DFT results

Within HSE06-D3(BJ)//r2SCAN+rVV10, the reaction O-H* + SiMe3(NMe2) → O-SiMe3* + HNMe2 (first ligand exchange) on α-quartz SiO2(10-10) with 7.6 vicinal silanols per nm² (surface cell area 1.31 nm²) (remark: r2SCAN+rVV10 missed its lab check on barriers; a barrierless path may exist; a higher saddle may lie on the way; a lower path may exist; other bonds change too; the saddle covers only a later part of the step) is found to have a reverse barrier (from the adsorbed products) of 1.81 eV and an overall barrier (largest rise from any state to a later one, desorption included) of 1.00 eV.